First-principles data

PBE0@PBE run on (010) Al2 Ga1 In3 N6 surface [Cm], 5.0 Å film finished: conduction band minimum below the vacuum level = 4.02 eV
revPBE run on Ga2 In1 O6 Sc1 [R3] finished: electron effective mass m* = 0.31 m0
PBE run on GeSe2 [I-42d], (110) surface, 15.0 Å film finished: calculated bandgap energy = 1.41 eV; vs measured: bulk GeSe2 (amorphous, glass): optical gap = 2.24 eV (approximate)
GFN1-xTB (tight binding) run on Ge1 N8 Pb1 Si4 [Pm] finished: bulk modulus = 147 GPa